1. CaSrB4C4 (#125): r2SCAN meta-GGA calculated band gap 0.63 eV
2. AlMo4Ti (#12): DFT-LDA calculated band gap 0.00 eV
3. PtTi3S6Se2 (#156), using the Sn3PtS6Se2 cell parameters: r²SCAN+D3(BJ) calculated band gap 0.30 eV
4. Co2MoTi3Si2Ge (#44): HSE06 hybrid DFT calculated band gap 0.00 eV